Computed values

PBEsol0 predicts that a neutral Al-on-P antisite (Al_P) (next to 1 Al and 3 In) in Al1 As1 In1 P1 [No. 160] (32 atoms per supercell) has a calculated gap between filled and empty levels of 0.000 eV.
HISS gives Au4 Ca5 Ge1 [No. 123] a density of states within about 0.2 eV of the Fermi level of 0.472 states/eV per atom.
GGA-PBEsol predicts that scandium vanadate [No. 63] has a formation energy of -2.96 eV per atom.
OFR2 predicts that a neutral Ru monovacancy (V_Ru) in Ir7 Ru1 [No. 225] (32 atoms per supercell) has a density of states within about 0.4 eV of the Fermi level of 0.932 states/eV per atom.
GGA-PBEsol predicts that a (110)-oriented Al4 Ga4 Mg5 surface [No. 87] (7.7 Å slab) has a surface energy of 0.93 J/m².
GGA-PBEsol predicts that a (10-11)-oriented Ca5 Pb3 surface [No. 193] (13.0 Å slab) has a density of states within about 0.2 eV of the Fermi level of 0.467 states/eV per atom.
r²SCAN predicts that Pd2 Pt1 Zr1 [No. 63] has a formation energy of -0.96 eV per atom.
HSEsol predicts that a (11-20)-oriented Al1 In1 Mg4 Pt2 surface [No. 187] (4.5 Å slab) (remark: doubtful: it includes the strain energy of another functional's geometry) has a surface energy of 1.12 J/m².